Calculated properties

Mn-doped SiGe (F-43m, 7.3×10²⁰ cm⁻³, 3.12% of Ge sites substituted), chemically ordered alloy, periodic neutral impurities, r2SCAN lattice of the undoped host, spin-orbit coupling neglected; LAK on r²SCAN geometries (remark: not checked against measurements; its carriers are neither clearly free nor bound; the valence band edge is ill-defined); calculated band centre of the majority-spin Mn d impurity band in the band gap above the VBM 0.17 eV; calculated bottom of the majority-spin Mn d level in the gap, above the valence band edge -0.10 eV; calculated top of the spin-majority Mn d states within the gap relative to the valence band maximum 0.46 eV; filling fraction of the majority-spin Mn d state in the bandgap 58 %; Mn-projected weight of the spin-majority Mn d gap state 29 %